Calculations on the initial uptake of tricarbonyl(trimethylenemethane)ruthenium after the inhibitor acetylacetone (enol) (100 Pa; a layer with a one-molecule gap in each cell wherever it stays) on uncovered Ru(0001) compared with a SiOCH surrogate, methylated amorphous SiO₂ carrying 2.8 Si-bound CH₃ and 1.4 OH per nm² (P_prec = 10 Pa) with transition-state theory on optB88-vdW//r²SCAN+rVV10 (no better than guessing on published processes) (remark: r2SCAN+rVV10 missed its lab check on sticking probabilities; first steps on ideal surfaces, not a film's selectivity; one patch of a glass that a learned potential made; the slab may have a lower form; this approach missed its lab check on selectivity; uptake on Ru(0001) is rough; uptake on SiOCH may be too low) yield a log10 of the uptake selectivity for Ru(0001) over SiOCH (ratio of rates) at 150 °C of 8.1.